v2-sregTM predicts that Al4CO4 (Cmc21) (+1% uniaxial strain along [100], other dimensions held) has a median ħω of optical transitions of 9.026 eV.
SOGGA gives MgCu2GeSe4 (No. 82) a median ħω of optical transitions of 2.978 eV.
rev-vdW-DF2 predicts that Ni2Se3 (Cmcm) has a median ħω of optical transitions of 1.482 eV.
HSE06+BSE predicts that KAlSe2 (potassium aluminum selenide) (No. 140) (-1.2% equibiaxial strain in (001)) has a median ħω of optical transitions of 5.919 eV.
optPBE-vdW predicts that Rb2SnH5F (No. 107) has a median ħω of optical transitions of 7.322 eV.
PBEsol predicts that ordered In0.5Ga0.25Al0.25N (No. 38) (uniaxial [100] strain of -0.5%) has a median ħω of optical transitions of 5.771 eV, a strain energy Es of 0.237 meV/atom and a σ_uniaxial (tensile > 0) of -1.062 GPa.
r2SCAN gives Na4Y2ScInS8 (No. 12) (+2% equibiaxial strain in (100)) a median ħω of optical transitions of 6.140 eV, a strain energy Es of 5.506 meV/atom and a direction-averaged in-plane stress σip (positive for tension) of 2.009 GPa.
B1WC predicts that Li3N (Cmcm) has a median ħω of optical transitions of 6.300 eV.